With GGA-PBEsol, we obtain for Cs2LiInCl6 (P-3m1, No. 164) a mean electronic relative permittivity of 2.992, a long-wavelength refractive index (mean over directions) of 1.730 and a birefringence (extraordinary less ordinary index) of 0.006. With r2SCAN+rVV10, we obtain for ordered WSe1.5Te0.5 (P3m1, No. 156) (+3% biaxial strain parallel to (0001)) an energy relative to the unstrained cell of 25.19 meV/atom and a mean in-plane stress, positive in tension of 5.896 GPa. Calculations on Al4P2AsSb (R3m, No. 160) (-1.5% biaxial strain parallel to (0001)) with HSE yield a calculated smallest direct gap of 1.470 eV. Calculations on CsIrSe2 (R3m) with LDA (remark: doubtful: it includes the strain energy of another functional's geometry) yield an energy of formation of -0.63 eV/atom. With r2SCAN+D3(BJ), we obtain for ScAs3S6 (R3m) a volume of 20.4 Å³/atom. With optPBE-vdW, we obtain for Mg2InBi (P4/mmm, No. 123) a volume of 25.8 Å³/atom. Calculations on Sc2AlN3 (Immm, No. 71) with LDA yield an energy of formation of -2.02 eV/atom. With PET-OMat-S (machine-learned potential), we obtain for InGa3N3As (Cm, No. 8) a lowest optical phonon at the zone centre (negative if imaginary) of 72.59 cm⁻¹. With revTPSS, we obtain for W3Mn (Fm-3m, No. 225) an energy of formation of 0.12 eV/atom. Calculations on aluminum phosphate (Cmmm, No. 65) with LDA yield a calculated band gap of 3.02 eV. Experiment gives AlPO4 (phase not stated) an optical gap of 8.1 eV. With r2SCAN+D3(BJ), we obtain for Sn3Se4Te2 (P3m1, No. 156) (pressure: 3 GPa) a density of states within about 0.2 eV of the Fermi level of 0.161 states/eV per atom. With HSE, we obtain for VMnRu2 (P4/mmm, No. 123) a density of states within about 0.2 eV of the Fermi level of 0.328 states/eV per atom, a spin polarisation near the Fermi level of 61.57 % and a largest spin moment on one atom of 3.997 μB. With r²SCAN, we obtain for Mo3Ir (Pm-3n) (-2% uniaxial strain along [111]) a lattice constant a of 4.958 Å, a density of 13.09 g/cm³, a mean distance to the nearest neighbour of 2.548 Å, a shortest distance from Ir to its first shell of neighbours of 2.756 Å, a longest distance from Ir to its first shell of neighbours of 2.787 Å and a mean transverse strain of 0.726 %. Measurements on unstrained Mo3Ir (Cr3Si type, Pm-3n) find a = 4.972 Å. With HSE, we obtain for CdZn4S3Se2 (R3m, No. 160) a calculated smallest direct gap of 1.834 eV. With r²SCAN, we obtain for Mg2Sn2Se3Te (Cm, No. 8) a lowest optical phonon at the zone centre (negative if imaginary) of 38.21 cm⁻¹. With r²SCAN, we obtain for Co2NiIn2 (R3m, No. 160) (lattice parameters set to Co2NiAl2 values) a lowest optical phonon at the zone centre (negative if imaginary) of 191.5 cm⁻¹.